NH3 adsorbed on bare diamond(100), with symmetric dimers (2×1), coverage 0.99 per nm², intact by r2SCAN+rVV10 -> surface preparation energy (distortion to the adsorption geometry) 0.91 eV, adsorbate distortion energy 0.05 eV, E_int between the deformed adsorbate and surface -1.98 eV, E_ads,nl (nonlocal dispersion part of the adsorption energy) -0.21 eV, ZPE change on adsorption 0.18 eV, harmonic wavenumber of the highest-frequency adsorbate mode 3412 1/cm